Within PBEsol, the neutral nitrogen self-interstitial in hexagonal tungsten mononitride (P6₃/mmc, no. 194) (supercell size: 32 atoms, chemical potential limit: N-rich) is found to have a defect formation enthalpy ΔHf of 5.0 eV. Within PBEsol, a neutral missing gold atom in tetragonal Hf₂Au (I4/mmm, no. 139) (27-atom supercell at -0.75% equibiaxial strain parallel to (001), Hf-rich growth conditions) is found to have a defect formation enthalpy ΔHf of 0.9 eV. Within PBEsol, a neutral missing selenium atom in zinc-blende ZnSe (F4̄3m, no. 216) (supercell size: 32 atoms, chemical potential limit: Zn-rich) is found to have a defect formation enthalpy ΔHf of 2.4 eV. Within PBE, a neutral missing tantalum atom (site 2 of 4) in hexagonal Ta₅NbN₆ (P6̄, no. 174) (36-site supercell, all Δμ = 0 relative to the elemental phases) (remark: doubtful: it includes the strain energy of another functional's geometry) is found to have a defect formation enthalpy ΔHf of 3.8 eV. A neutral hydrogen interstitial defect in 2H-tungsten disulphide (supercell size: 24 atoms, chemical potential limit: W-rich) was studied in r²SCAN+rVV10 (remark: doubtful: it includes the strain energy of another functional's geometry), where its defect formation enthalpy ΔHf equals 1.8 eV. Within LDA, a neutral missing copper atom in rhombohedral RuCuAl₄ (R3̄m, no. 166) (24-site supercell, all Δμ = 0 relative to the elemental phases) (remark: doubtful: it includes the strain energy of another functional's geometry) is found to have a defect formation enthalpy ΔHf of 1.1 eV. Within PBE, a neutral selenium-on-niobium antisite defect in a sheet of niobium diselenide (supercell size: 36 atoms, chemical potential limit: Se-rich) is found to have a defect formation enthalpy ΔHf of 1.0 eV. A neutral missing aluminum atom in tetragonal AlBN₂ (P4̄m2, no. 115) (64-site supercell, all Δμ = 0 relative to the elemental phases) was studied in WC (remark: doubtful: it includes the strain energy of another functional's geometry), where its defect formation enthalpy ΔHf equals 7.0 eV. A neutral Ru vacancy in RuAl (R-3m) (under +1% of biaxial strain in the (111) plane, 32-atom cell, Ru-rich) was studied in PBE (remark: doubtful: it includes the strain energy of another functional's geometry), where its defect formation enthalpy ΔHf equals 1.5 eV. Within PBE, a neutral scandium-on-gallium antisite defect in a sheet of ScGaS₃ (35-site supercell, all Δμ = 0 relative to the elemental phases) is found to have a defect formation enthalpy ΔHf of -2.3 eV. A neutral cobalt-on-silicon antisite defect (next to 2 Co, 2 Ni and 6 Si) in orthorhombic CoNi₃Si₈ (Pmmm, no. 47) (24-site supercell, all Δμ = 0 relative to the elemental phases) was studied in MACE-MPA-0 (machine-learned potential), where its defect formation enthalpy ΔHf equals 0.0 eV. Within PBEsol, a neutral Na vacancy (14-fold site) in NaPt3B (P6/mmm) (30-atom cell, from the pure elements) is found to have a defect formation enthalpy ΔHf of 1.6 eV. A neutral Ga-on-As antisite (site 2 of 2) in Al3Ga3As4Bi2 (Cm) (48-atom cell, from the pure elements) was studied in PBE (remark: doubtful), where its defect formation enthalpy ΔHf equals 1.8 eV. Within PBE, a neutral aluminum-on-indium antisite defect in tetragonal CdAlInTe₄ (I4̄, no. 82) (35-site supercell, all Δμ = 0 relative to the elemental phases) is found to have a defect formation enthalpy ΔHf of -0.3 eV. A neutral missing tin atom in monoclinic SnSi₂O₆ (C2/c, no. 15) (36-site supercell, all Δμ = 0 relative to the elemental phases) was studied in PBEsol+D3 (remark: doubtful: it includes the strain energy of another functional's geometry), where its defect formation enthalpy ΔHf equals 11.6 eV. A neutral missing nitrogen atom (site 2 of 6) in trigonal ScIn₃Al₂N₆ (P3m1, no. 156) (36-site supercell, all Δμ = 0 relative to the elemental phases) was studied in PBEsol, where its defect formation enthalpy ΔHf equals 2.1 eV. Within PBE, a neutral silicon-on-tungsten antisite defect in orthorhombic W₂MoSi₆ (Fmmm, no. 69) (27-site supercell, all Δμ = 0 relative to the elemental phases) (remark: doubtful: it includes the strain energy of another functional's geometry) is found to have a defect formation enthalpy ΔHf of 4.6 eV. Within PET-OMat-S (machine-learned potential), a neutral missing arsenic atom in tetragonal Ga₃P₂As (P4̄m2, no. 115) (24-site supercell, all Δμ = 0 relative to the elemental phases) is found to have a defect formation enthalpy ΔHf of 2.7 eV. Within PBE, a neutral missing oxygen atom in cubic perovskite strontium chromite (40-site supercell, all Δμ = 0 relative to the elemental phases) is found to have a defect formation enthalpy ΔHf of 3.0 eV. Within PET-OMAD-S (machine-learned potential), a neutral silicon-on-titanium antisite defect in C49 titanium disilicide (Cmcm, no. 63) (supercell size: 30 atoms, chemical potential limit: Si-rich) is found to have a defect formation enthalpy ΔHf of 2.1 eV. Within BLYP, a neutral aluminum-on-copper antisite defect in rhombohedral CuInAlO₄ (R3m, no. 160) (28-site supercell, all Δμ = 0 relative to the elemental phases) (remark: doubtful: it includes the strain energy of another functional's geometry) is found to have a defect formation enthalpy ΔHf of -6.9 eV. A neutral missing oxygen atom (site 1 of 6) in orthorhombic ordered Hf₀.₇₅Zr₀.₂₅O₂ (Amm2, no. 38) (24-site supercell, all Δμ = 0 relative to the elemental phases) was studied in MACE-MPA-0+D3(BJ) (machine-learned potential), where its defect formation enthalpy ΔHf equals 6.0 eV. Within PBEsol, a neutral W vacancy in NbW2CN2 (C2) (24-atom cell, from the pure elements) is found to have a defect formation enthalpy ΔHf of 1.8 eV. Within PBEsol, a neutral missing aluminum atom (next to 8 Al and 4 Ni) in orthorhombic nickel trialuminide (Cmmm, no. 65) (supercell size: 32 atoms, chemical potential limit: Ni-rich) (remark: doubtful) is found to have a defect formation enthalpy ΔHf of 0.5 eV. A neutral Cu vacancy (site 1 of 2) in Cu2GaAlSe4 (I-4) (40-atom cell, from the pure elements) was studied in PBEsol, where its defect formation enthalpy ΔHf equals 0.4 eV. A neutral missing tellurium atom (next to 3 Nb) in hexagonal NbWTe₄ (P6̄m2, no. 187) (24-site supercell, all Δμ = 0 relative to the elemental phases) was studied in rev-vdW-DF2, where its defect formation enthalpy ΔHf equals 2.1 eV. Within PBEsol, a neutral indium-on-antimony antisite defect in cubic ordered InSb₀.₇₅P₀.₂₅ (P4̄3m, no. 215) (32-site supercell, all Δμ = 0 relative to the elemental phases) (remark: doubtful) is found to have a defect formation enthalpy ΔHf of 1.1 eV. Within PBE+D3(BJ), the neutral bismuth self-interstitial in trigonal bismuth oxysulfide (P3̄m1, no. 164) (30-site supercell, all Δμ = 0 relative to the elemental phases) is found to have a defect formation enthalpy ΔHf of 4.1 eV. A neutral tantalum-on-tungsten antisite defect in hexagonal WTaS₄ (P6̄m2, no. 187) (24-site supercell, all Δμ = 0 relative to the elemental phases) was studied in SevenNet-l3i5 (machine-learned potential) (remark: doubtful: it includes the strain energy of another functional's geometry), where its defect formation enthalpy ΔHf equals -0.6 eV. A neutral N interstitial in ZnAl6 (R-3m) (28-atom cell, Al-rich) was studied in MACE-MPA-0 (machine-learned potential), where its defect formation enthalpy ΔHf equals -1.1 eV. A neutral oxygen interstitial defect in orthorhombic RuC₂ (Pmmn, no. 59) (supercell size: 24 atoms, chemical potential limit: Ru-rich) was studied in r²SCAN, where its defect formation enthalpy ΔHf equals -0.9 eV. Within PBE+D3(BJ), a neutral missing bismuth atom in rhombohedral Bi₂Te₂Se (R3̄m, no. 166) (35-site supercell, all Δμ = 0 relative to the elemental phases) is found to have a defect formation enthalpy ΔHf of 2.7 eV.